Computed values

Calculations on the (010) orthorhombic Hg2 Se1 Te4 Zn3 surface (Imm2) (d<sub>slab</sub> = 8.7 Å) with PBE+D3 (remark: doubtful: it includes the strain energy of another functional's geometry) yield a surface energy of 0.38 J/m2.